First-principles data

When a (11-20) film of MgSc2Au4In (about 12 Å thick ({110} on the underlying cubic axes)) is calculated with optPBE-vdW, the work function is 4.2 eV.
When the Sc2Zr3C4(1 1 0) surface in C2/m, #12 (12.5 Å thick film) is calculated with PBEsol, the work function is 3.5 eV.
We ran HSE06 on the TaV4Ga3(0 1 0) surface in Immm, #71 (10.3 Å thick film) and found that its work function is 5.0 eV.
We ran GAM on the Ca7Pd2Au2(0 1 0) surface in Imm2, #44 (15.2 Å thick film) and found that its work function is 3.1 eV.
We ran PBEsol on the Ag5Cu2(1 0 1) surface in I4/mmm, #139 (11.3 Å thick film) and found that its work function is 4.4 eV.
When the VCo2Si3(11-20) surface in R3m, #160 (5.6 Å thick film) is calculated with HISS, the work function is 4.7 eV.
We ran HISS on the Sr2LaAg6(10-10) surface in P6/mmm, #191 (7.1 Å thick film) and found that its work function is 3.2 eV.
We ran HSE06 on the CaRuBN(1 0 0) surface in P4/nmm, #129 (7.1 Å thick film) and found that its work function is 3.5 eV.